First-principles data

CsGaCrF6 in Imma
functional: r2SCAN+U
other spins edge below the valence band top: 5.21 eV
other spins edge above the conduction band bottom: 0.59 eV

triclinic C19H11Cl2MnN3 in P-1, no. 2
functional: r2SCAN+rVV10
other spins edge below the valence band top: 1.09 eV
other spins edge above the conduction band bottom: 0.09 eV

CrSiF6·4H2O in P21/c
functional: r2SCAN+U+rVV10
other spins edge below the valence band top: 4.05 eV
other spins edge above the conduction band bottom: 0.44 eV

MgMn5Ti(PO4)6 in P1
functional: r2SCAN+U
other spins edge below the valence band top: 0.58 eV
other spins edge above the conduction band bottom: 0.53 eV

rhombohedral Pu(SO4)2 in R3, no. 146
functional: r2SCAN+U
other spins edge below the valence band top: 0.20 eV
other spins edge above the conduction band bottom: 1.00 eV

hexagonal FrNpTe2 in P63/mmc, no. 194
functional: r2SCAN+rVV10
other spins edge below the valence band top: 1.13 eV
other spins edge above the conduction band bottom: 0.42 eV

VSb3(PO4)6 in R3
functional: r2SCAN+U
other spins edge below the valence band top: 2.09 eV
other spins edge above the conduction band bottom: 0.01 eV

AlVF6 in R-3
functional: r2SCAN+U
other spins edge below the valence band top: 3.19 eV
other spins edge above the conduction band bottom: 1.30 eV

monoclinic CaTiW(PO4)3 in Cc, no. 9
functional: r2SCAN+U
other spins edge below the valence band top: 0.97 eV
other spins edge above the conduction band bottom: 0.80 eV

Am2Zr7O16 in R-3
functional: DFT (r2SCAN)
other spins edge below the valence band top: 4.28 eV
other spins edge above the conduction band bottom: 0.22 eV

MgSnVF6 in P-31c
functional: r2SCAN+U
other spins edge below the valence band top: 2.45 eV
other spins edge above the conduction band bottom: 0.14 eV

cubic SrNi3Ti4O12 in Im-3, no. 204
functional: r2SCAN+U
other spins edge below the valence band top: 0.80 eV
other spins edge above the conduction band bottom: 0.01 eV

triclinic Na4NiPoO6 in P-1, no. 2
functional: r2SCAN+U
other spins edge below the valence band top: 0.53 eV
other spins edge above the conduction band bottom: 0.07 eV

trigonal KLiRuF6 in P312, no. 149
functional: DFT (r2SCAN)
other spins edge below the valence band top: 0.75 eV
other spins edge above the conduction band bottom: 1.80 eV

orthorhombic U(PO4)Cl in Cmcm, no. 63
functional: r2SCAN+U
other spins edge below the valence band top: 1.00 eV
other spins edge above the conduction band bottom: 0.96 eV

monoclinic CdPuF5 in C2/c, no. 15
functional: r2SCAN+U
other spins edge below the valence band top: 3.29 eV
other spins edge above the conduction band bottom: 0.16 eV

NiPdV2O8 in P-3m1
functional: r2SCAN+U
other spins edge below the valence band top: 0.16 eV
other spins edge above the conduction band bottom: 0.02 eV

triclinic C14H20CoN8O8 in P-1, no. 2
functional: r2SCAN+rVV10
other spins edge below the valence band top: 0.25 eV
other spins edge above the conduction band bottom: 0.01 eV

rhombohedral Na4CeY3S8 in R-3m, no. 166
functional: DFT (r2SCAN)
other spins edge below the valence band top: 2.05 eV
other spins edge above the conduction band bottom: 0.04 eV

C18H24CuN2O12 in P-1
functional: r2SCAN+rVV10
other spins edge below the valence band top: 0.06 eV
other spins edge above the conduction band bottom: 0.01 eV

monoclinic K2BaPuBr8 in P2/m, no. 10
functional: r2SCAN+U
other spins edge below the valence band top: 0.00 eV
other spins edge above the conduction band bottom: 1.32 eV

CsMn2O4 in Pmmn
functional: r2SCAN+U
other spins edge below the valence band top: 1.59 eV
other spins edge above the conduction band bottom: 0.79 eV

triclinic KSn2MoF8 in P-1, no. 2
functional: r2SCAN+U
other spins edge below the valence band top: 0.18 eV
other spins edge above the conduction band bottom: 0.05 eV

monoclinic CeMoO4Cl in Pc, no. 7
functional: r2SCAN+U
other spins edge below the valence band top: 1.82 eV
other spins edge above the conduction band bottom: 0.00 eV

triclinic BaCu2F8 in P-1, no. 2
functional: DFT (r2SCAN)
other spins edge below the valence band top: 0.08 eV
other spins edge above the conduction band bottom: 6.19 eV

monoclinic CsCaTiCl6 in C2, no. 5
functional: r2SCAN+U+rVV10
other spins edge below the valence band top: 1.90 eV
other spins edge above the conduction band bottom: 0.64 eV

cubic Tm2Mn2O7 in Fd-3m, no. 227
functional: r2SCAN+U
other spins edge below the valence band top: 0.02 eV
other spins edge above the conduction band bottom: 1.22 eV

Cr2TiO5 in Cmcm
functional: r2SCAN+U
other spins edge below the valence band top: 1.97 eV
other spins edge above the conduction band bottom: 0.08 eV

C14H24CuN2O10S4 in P-1
functional: r2SCAN+rVV10
other spins edge below the valence band top: 0.27 eV
other spins edge above the conduction band bottom: 1.23 eV

monoclinic Li3Y2NpSe6 in C2/m, no. 12
functional: DFT (r2SCAN)
other spins edge below the valence band top: 1.09 eV
other spins edge above the conduction band bottom: 0.20 eV

CsNiPO4·6H2O in F-43m
functional: r2SCAN+U
other spins edge below the valence band top: 0.10 eV
other spins edge above the conduction band bottom: 0.17 eV

Na2CdUCl8 in P2/m
functional: r2SCAN+U
other spins edge below the valence band top: 0.87 eV
other spins edge above the conduction band bottom: 0.93 eV